First-principles data

* Cl2INa [C2/c], biaxial ε∥ = -1%, (001) plane: r2SCAN meta-GGA lowest optical phonon at the zone centre (negative if imaginary) 29.32 cm⁻¹
* CuSiY [P4/nmm]: GGA-PBEsol lowest optical phonon at the zone centre (negative if imaginary) 124.6 cm⁻¹, resistivity from phonons at 300 K (in the basal plane) 27.47 μΩ cm, resistivity from phonons at 300 K (along c) 64.54 μΩ cm, electron-phonon coupling constant λ 0.239, electrons' mean free path at 300 K 6.818 nm
* YSc3In2N6 [P3m1]: r2SCAN meta-GGA lowest optical phonon at the zone centre (negative if imaginary) 78.09 cm⁻¹
* AsGaIn4Sb4 [R3m], under 4.5 GPa: PET-OMat-S (machine-learned potential) lowest optical phonon at the zone centre (negative if imaginary) 18.15 cm⁻¹
* Mg2P2Zn [P3m1]: r2SCAN meta-GGA lowest optical phonon at the zone centre (negative if imaginary) 121.4 cm⁻¹, lattice thermal conductivity across the c axis at 300 K 2.377 W/(m K), mean lattice thermal conductivity at 300 K with a single isotope of each element 2.064 W/(m K)
* CSi3 [P-6m2], biaxial ε∥ = +2.25%, (0001) plane: GFN1-xTB (tight binding) lowest optical phonon at the zone centre (negative if imaginary) 86.79 cm⁻¹
* B2Fe [P63/mmc]: PET-MAD-S 1.6 (machine-learned potential) lowest optical phonon at the zone centre (negative if imaginary) 272.5 cm⁻¹
* BIn3Sb4 [I-42m]: HSE06 hybrid DFT lowest optical phonon at the zone centre (negative if imaginary) 49.46 cm⁻¹
* HgLi2S2 [I4/mmm]: PET-OMat-S (machine-learned potential) lowest optical phonon at the zone centre (negative if imaginary) -28.88 cm⁻¹
* BaO6PbS [P312]: PET-MAD-S 1.6 (machine-learned potential) lowest optical phonon at the zone centre (negative if imaginary) 85.42 cm⁻¹
* Cd3Nb2O8 [C2/m]: r2SCAN meta-GGA lowest optical phonon at the zone centre (negative if imaginary) 54.57 cm⁻¹, mean electronic relative permittivity 3.931, long-wavelength refractive index (mean over directions) 1.983
* Nb2O5 [Fdd2]: GGA-PBEsol lowest optical phonon at the zone centre (negative if imaginary) 24.83 cm⁻¹, mean electronic relative permittivity 2.744, long-wavelength refractive index (mean over directions) 1.657 [experiment: Nb2O5 (B, C2/c): refractive index 2.64 (at 632.8 nm)]
* YBaCuFeO5 [P4mm], -1% uniaxial strain along [001]: PET-OMat-S (machine-learned potential) (remark: not the ground state) lowest optical phonon at the zone centre (negative if imaginary) 86.20 cm⁻¹
* CrF6Rb [R-3]: GGA-PBEsol lowest optical phonon at the zone centre (negative if imaginary) 29.76 cm⁻¹
* AgF6LiPb [P312]: SevenNet-0 (machine-learned potential) lowest optical phonon at the zone centre (negative if imaginary) 18.58 cm⁻¹
* F6SrTi [Fm-3m]: r2SCAN meta-GGA lowest optical phonon at the zone centre (negative if imaginary) -31.42 cm⁻¹